Simulation summary

DFT-PBEsol run on Ba2PtO2F2 (I4/mmm), -3.6% (110) biaxial strain, out-of-plane dimension fixed finished: density of states within about 0.2 eV of the Fermi energy = 0.338 states/eV per atom, elastic strain energy = 32.29 meV per atom, ⟨σ∥⟩ (tension positive) = -8.841 GPa
LAK run on V2Cu (P-3m1) finished: density of states within about 0.2 eV of the Fermi energy = 1.192 states/eV per atom
DFT (LDA) run on Mo3Al2 (P4/mbm), 10 GPa finished: density of states within about 0.2 eV of the Fermi energy = 0.796 states/eV per atom
TM run on alpha-TiAu, +3% (110) biaxial strain, out-of-plane dimension fixed finished: density of states within about 0.2 eV of the Fermi energy = 0.553 states/eV per atom, Fermi velocity averaged over the Fermi surface = 3.859 10⁵ m/s, elastic strain energy = 31.54 meV per atom, ⟨σ∥⟩ (tension positive) = 10.00 GPa
DFT-r2SCAN run on CaZn2Si2 (I4/mmm) finished: density of states within about 0.2 eV of the Fermi energy = 0.171 states/eV per atom
r2SCAN+D3(BJ) run on Hf3S4SeTe (P3m1), (0001) biaxial strain, ε = +1.6% finished: density of states within about 0.2 eV of the Fermi energy = 0.191 states/eV per atom, elastic strain energy = 4.497 meV per atom, ⟨σ∥⟩ (tension positive) = 2.123 GPa
DFT-PBEsol run on Cs2MoBr5I (I4mm), fixed Rb2MoBr5I cell finished: density of states within about 0.2 eV of the Fermi energy = 0.607 states/eV per atom, spin polarization near the Fermi level = 100 %, largest single-site spin moment (m_max) = 1.589 Bohr magnetons
DFT-PBEsol run on Ta2Zn (Fmmm) finished: density of states within about 0.2 eV of the Fermi energy = 0.789 states/eV per atom, Fermi velocity averaged over the Fermi surface = 4.535 10⁵ m/s
DFT-HSE06 run on RuCu3Al3 (R3m), under uniaxial strain of -1% in the [11-20] direction finished: density of states within about 0.2 eV of the Fermi energy = 0.362 states/eV per atom, elastic strain energy = 0.673 meV per atom, uniaxial stress (tension positive) = -1.517 GPa
DFT-PBEsol run on RuCu3Al6 (P3m1), [1-100], [0001] shear strain component = +1.2% finished: density of states within about 0.2 eV of the Fermi energy = 0.205 states/eV per atom, elastic strain energy = 0.498 meV per atom, shear stress component = 0.896 GPa
vdW-DF2 run on Mg2NiGaO6 (R3), (0001) biaxial strain, ε = +0.5% finished: density of states within about 0.2 eV of the Fermi energy = 0.550 states/eV per atom, spin polarization near the Fermi level = -77.56 %, largest single-site spin moment (m_max) = 0.190 Bohr magnetons
DFT-PBEsol run on V2TiZr2N5 (R3m), under uniaxial strain of +0.75% in the [0001] direction finished: density of states within about 0.2 eV of the Fermi energy = 0.500 states/eV per atom, elastic strain energy = 0.443 meV per atom, uniaxial stress (tension positive) = 2.332 GPa